Calculated properties

DFT (PBE) run on BH3MnO4 (space group P21, no. 4) finished: E_f = -1.45 eV/atom
r2SCAN meta-GGA run on CaMnS2 (space group R-3m, no. 166) finished: E_f = -1.72 eV/atom
r2SCAN meta-GGA run on FePd (space group R-3m, no. 166) finished: E_f = -0.03 eV/atom
r2SCAN meta-GGA run on Ir2Mo (space group Immm, no. 71) finished: E_f = -0.24 eV/atom
r2SCAN meta-GGA run on Be4SiN4 (space group P-4m2) finished: E_f = -1.21 eV/atom
r2SCAN meta-GGA run on Cr3O8Tl (space group C2/m, no. 12) finished: E_f = -1.88 eV/atom
r2SCAN+U run on Cl6CrPd (space group C2, no. 5) finished: E_f = -0.98 eV/atom
r2SCAN meta-GGA run on Mn5O8 (space group C2/m) finished: E_f = -2.07 eV/atom
r2SCAN meta-GGA run on EuY3In4 (space group I4/mmm) finished: E_f = -0.60 eV/atom
r2SCAN meta-GGA run on B6Cr2Eu (space group Immm, no. 71) finished: E_f = -0.48 eV/atom
DFT (PBE) run on Ca2O12Zr5 (space group P1, no. 1) finished: E_f = -3.35 eV/atom